First-principles data

| crystal | space group | theory | ΔHf [eV atom⁻¹] |
|---|---|---|---|
| BaCo2Si2 | I4/mmm | DFT-HSE06 | -0.28 |
| HgMg3S2Se2 | Pmm2 | DFT-r2SCAN | -1.22 |